Computed values

Within r²SCAN+rVV10, the etch step (*Si)2(*SiH)SiH + F2(g) → (*Si)(*SiH)SiHF + *SiF (F2 breaking the Si-Si back bond; doped with As; As in place of a subsurface Si, two bonds from the site) on dimerized Si(100)-(2×1) with one terminal Si-H bond per dimer atom (1.18 nm² cell) (remark: for very heavy doping, and the dopant's effect is uncertain by about 0.1 eV) is found to have a product-state Si-F distance, shorter of the two newly formed bonds of 1.60 angstrom and a new Si–F bond length in the final state, longer of the two of 1.62 angstrom.